* ZnLaPO [P4/nmm], temperature: 300: Boltzmann equation in r²SCAN mean lattice thermal conductivity at 300 K by the Boltzmann equation in r2SCAN 7.69 W/(m K)
* KLaSe3 [Pmmn], temperature: 300: Boltzmann equation in r²SCAN+rVV10 mean lattice thermal conductivity at 300 K by the Boltzmann equation in r2SCAN 1.19 W/(m K)
* PtTm2O2S2Cl2 [P-3m1], temperature: 300: Boltzmann equation in r²SCAN+rVV10 mean lattice thermal conductivity at 300 K by the Boltzmann equation in r2SCAN 36.63 W/(m K), lattice thermal conductivity in its worst direction at 300 K by the Boltzmann equation in r2SCAN 1.09 W/(m K), ratio of the lattice thermal conductivity in r2SCAN with dispersion forces at 300 K in the best direction to that in the worst 49.7, mean width of the phonons, as a share of their frequency, in r2SCAN with dispersion forces at 300 K 0.7 %, share of the lattice thermal conductivity that is tunnelling between modes at 300 K by the Boltzmann equation in r2SCAN 0.0 %
* Pt3Zn2O8 [P6_3mc], temperature: 300: Boltzmann equation in r²SCAN mean lattice thermal conductivity at 300 K by the Boltzmann equation in r2SCAN 16.90 W/(m K), lattice thermal conductivity in r2SCAN at 300 K in the worst direction 6.73 W/(m K), ratio of the lattice thermal conductivity in r2SCAN at 300 K in the best direction to that in the worst 3.3, mean width of the phonons, as a share of their frequency, in r2SCAN at 300 K 0.9 %, share of the lattice thermal conductivity that is tunnelling between modes at 300 K by the Boltzmann equation in r2SCAN 2 %
* monazite-type BiPO4 [P2_1/c], temperature: 300: Boltzmann equation in r²SCAN mean lattice thermal conductivity at 300 K by the Boltzmann equation in r2SCAN 1.46 W/(m K), lattice thermal conductivity in its worst direction at 300 K by the Boltzmann equation in r2SCAN 1.25 W/(m K), ratio of the best direction's lattice thermal conductivity to the worst's at 300 K by the Boltzmann equation in r2SCAN 1.42, mean width of the phonons, as a share of their frequency, at 300 K by the Boltzmann equation in r2SCAN 4.1 %, share of the lattice thermal conductivity that is tunnelling between modes at 300 K by the Boltzmann equation in r2SCAN 28 %